DFT (r2SCAN) predicts that Na7(HPO4)2(PO4) (space group Pmn21) has a static εr of 5.6.

r2SCAN+rVV10 predicts that P2O5 (space group Fdd2, orthorhombic) has a static εr of 4.8.

DFT (r2SCAN) gives K3Nb3O6(BO3)2 (space group P31m, trigonal) a static εr of 23.4.

DFT (r2SCAN) predicts that Li3PS4 (space group Cm, monoclinic) has a static εr of 7.8.

r2SCAN+rVV10 gives Cs2LiScCl6 (space group Fm-3m) a static εr of 9.8.

r2SCAN+rVV10 predicts that K2Pb2O3 (space group I2_13, cubic) has a static εr of 9.7.

DFT-PBEsol gives ordered Na0.5Li0.5CuO2 (space group P-1, triclinic) a static εr of 14.6.

When LiVO3 (C2/c) is measured, the static permittivity is 20 (single crystal, along Z). DFT (r2SCAN) predicts that LiVO3 (space group R3c) has a static εr of 19.1.